Q: What does GGA-PBEsol give for calcium zirconate [R3c, #161]?
A: The directional harmonic mean hole mass ⟨1/mh*⟩⁻¹ is 2.055 m_0, the VRH shear modulus G is 75.39 GPa, the Young's modulus (Voigt–Reuss–Hill average) is 194.4 GPa, the C11 is 286.4 GPa and the C12 is 127.6 GPa.
Measurements on CaZrO3 (Pnma) find a Young's modulus of 180 GPa (ceramic).

Q: What does GGA-PBEsol give for CsSrBiBr6 [P312, #149] (remark: doubtful)?
A: The directional harmonic mean hole mass ⟨1/mh*⟩⁻¹ is 6.655 m_0.

Task: estimate the r²SCAN result for GaPSSe3 [P1, #1].
Answer: directional harmonic mean hole mass ⟨1/mh*⟩⁻¹ 0.732 m_0

Q: What does LDA give for RbCdIrBr4Cl2 [C2]?
A: The directional harmonic mean hole mass ⟨1/mh*⟩⁻¹ is 1.822 m_0, the mixing enthalpy with respect to P312 RbCdIrCl6 and P312 RbCdIrBr6 is -2.192 meV per atom and the highest Γ-point phonon frequency of the simulation cell is 336.8 cm^-1.

Q: What does r²SCAN give for Cd4SSe2Te [I-42m]?
A: The directional harmonic mean hole mass ⟨1/mh*⟩⁻¹ is 0.266 m_0.

Q: What does GGA-PBEsol give for Al3GaSi2O10 [Pnn2, #34] (remark: doubtful)?
A: The directional harmonic mean hole mass ⟨1/mh*⟩⁻¹ is 3.679 m_0.

Q: What does HSE give for Na3TaSe2S2 [Fmm2] (remark: doubtful)?
A: The directional harmonic mean hole mass ⟨1/mh*⟩⁻¹ is 1.709 m_0.

Task: estimate the vdW-DF-cx result for W4S6TeSe [Cm, #8].
Answer: directional harmonic mean hole mass ⟨1/mh*⟩⁻¹ 0.884 m_0

Q: What does GGA-PBEsol give for Be2Zn3S2Te3 [R3m]?
A: The directional harmonic mean hole mass ⟨1/mh*⟩⁻¹ is 0.283 m_0, the VRH shear modulus G is 30.42 GPa, the Young's modulus (Voigt–Reuss–Hill average) is 78.36 GPa, the C11 is 101.7 GPa and the C12 is 42.00 GPa.

Q: What does MS1 give for BaSrOsH6 [F-43m, #216]?
A: The directional harmonic mean hole mass ⟨1/mh*⟩⁻¹ is 3.952 m_0.

Q: What does GGA-PBEsol give for K2TaSBr5 [I4mm, #107] (remark: doubtful)?
A: The directional harmonic mean hole mass ⟨1/mh*⟩⁻¹ is 1.127 m_0.

Q: What does r²SCAN give for LuAgF4 [P4/mmm] (remark: doubtful: two programs disagree under PBEsol)?
A: The directional harmonic mean hole mass ⟨1/mh*⟩⁻¹ is 7.355 m_0.